First-principles data

Compound  Symmetry  System  Functional  Ionization potential (IP) [eV]
(110)-oriented ordered InAs₀.₅Sb₀.₅ surface  Pmc2₁  11.6-Å-thick slab  PBEsol  4.69
KLi2As  Pmmn  (010) surface, 9.9 Å film  TASK  2.75
(112̄0)-oriented CaAl2Si2-type BaMg₂As₂ surface  P3̄m1  8.9-Å-thick slab  r²SCAN  4.18
KIBr2  R-3m  (11-20) surface, 7.9 Å film  PBEsol+D3(BJ)  5.61
(010)-oriented ordered AlP₀.₅Sb₀.₅ surface  Pmc2₁  14.2-Å-thick slab  HSE06  5.02
(110)-oriented ScCuSnS₃ surface  Cmc2₁  10.8-Å-thick slab  r²SCAN  5.27
SrSn2Te3  C2/m  (010) surface, 20.5 Å film  r2SCAN+SOC  5.01
(100)-oriented IrSiTe surface  P2₁/c  17.3-Å-thick slab  r²SCAN  5.31